{"formula": "Ru(0001) with O adatoms occupying 25% of the hcp hollow sites in a (2×2) array", "case": "reaction BuSH → SBu* + H* (by S-H scission, on the surface's metal atoms; BuSH = butanethiol), supercell area of 1.01 nm²", "xc": "optB88-vdW//r2SCAN+rVV10", "remark": "r2SCAN+rVV10 missed its lab check on barriers", "surface reaction barrier starting from the adsorbed state [eV]": 0.64, "ΔE_TS (vs. separated reactants) [eV]": -1.11}